DFT results

With WC, we obtain for PbCdSn<sub>2</sub>Se<sub>4</sub> [P2/m] (+1.6% equibiaxial strain in (001)) a strain energy per atom of 2.890 meV per atom and an average in-plane stress (σ<sub>xx</sub> + σ<sub>yy</sub>)/2 (tensile > 0) of 1.088 GPa.
Calculations on SiSSe [C2/m] (-3% equibiaxial strain in (001)) with SevenNet-0+D3(BJ) (machine-learned potential) yield a strain energy per atom of 7.695 meV per atom and an average in-plane stress (σ<sub>xx</sub> + σ<sub>yy</sub>)/2 (tensile > 0) of -1.766 GPa.
Calculations on Be<sub>2</sub>Hg<sub>4</sub>TeSe<sub>5</sub> [Cm] (-3% equibiaxial strain in (001)) with PET-OMAD-S+D3(BJ) (machine-learned potential) yield a strain energy per atom of 14.88 meV per atom and an average in-plane stress (σ<sub>xx</sub> + σ<sub>yy</sub>)/2 (tensile > 0) of -3.369 GPa.
With DFT (r2SCAN), we obtain for ScAlN<sub>2</sub> [R-3m] (+3% equibiaxial strain in (0001)) a strain energy per atom of 29.90 meV per atom and an average in-plane stress (σ<sub>xx</sub> + σ<sub>yy</sub>)/2 (tensile > 0) of 15.66 GPa.
With PET-OMat-S (machine-learned potential), we obtain for MgZn3S2Te2 [C2] (+1.6% uniaxial strain along [100]) a strain energy per atom of 1.009 meV per atom and a σ (uniaxial, tension positive) of 0.807 GPa.
With SevenNet-0 (machine-learned potential), we obtain for TaSi [Pnma] (uniaxial strain ε = +0.5% along [001]) a strain energy per atom of 0.214 meV per atom and a σ (uniaxial, tension positive) of 0.887 GPa.
Calculations on 8H-SiC (ε = +3% along [1-100], all other strain components zero) with DFT (LDA) yield a strain energy per atom of 13.08 meV per atom and a σ (uniaxial, tension positive) of 14.42 GPa.
With GFN1-xTB (tight binding), we obtain for In<sub>3</sub>Ga<sub>2</sub>P<sub>4</sub>Sb [R3m] (-0.8% equibiaxial strain in (0001)) a strain energy per atom of 1.089 meV per atom and an average in-plane stress (σ<sub>xx</sub> + σ<sub>yy</sub>)/2 (tensile > 0) of -0.814 GPa.